| compound | symmetry | case | functional | result |
|---|---|---|---|---|
| hexagonal YPt<sub>2</sub>In | P6<sub>3</sub>/mmc | - | linear response in PBEsol | electron-phonon coupling strength 0.41 |
| orthorhombic LaTh<sub>3</sub>N<sub>4</sub> | Cmmm | - | Ziman's formula (on r2SCAN's electron-phonon coupling, with PBEsol's spin-orbit correction) | d ln ρ<sub>e</sub>-ph/dT at T = 300 K (r2SCAN, SOC-corrected where applicable) 0.397 % per K |
| tetragonal La<sub>4</sub>HfN<sub>5</sub> | I4 | - | r²SCAN | polarization contrast in reflectance at 633 nm 2 points; average interband ε<sub>2</sub> from 800 to 2500 nm 2.84; ⟨σ<sub>abs</sub>⟩/V over the 700–1350 nm band for a small sphere in H₂O 12.0 μm² per μm³; ⟨σ<sub>abs</sub>⟩/V over the 400–700 nm band for a small sphere in H₂O 6.8 μm² per μm³ |
| tetragonal BaO<sub>3</sub> | P-42<sub>1</sub>m | carriers: electrons | PBEsol, with the gap widened to HSE06's | high-frequency dielectric constant with the band gap corrected to the HSE06 value 3.3; static dielectric constant with the band gap corrected to the HSE06 value 13.0 |